compound, space group, system, method, remark, result
TiCoPtGa, I-4m2, -, r2SCAN, -, lattice constant a 3.880 Å; lattice constant c 7.193 Å; density 11.39 g/cm³; mean distance to the nearest neighbour 2.645 Å; shortest distance between two atoms 2.645 Å
TiMn3Ir2Al2, P-4m2, "tantalum substituting for titanium (Ta_Ti), 1 in 4", PBEsol, doubtful, lattice constant a 4.178 Å; lattice constant c 5.916 Å; mean distance from the doped site to its 8 nearest neighbours 2.599 Å; change in volume per atom 0.608 %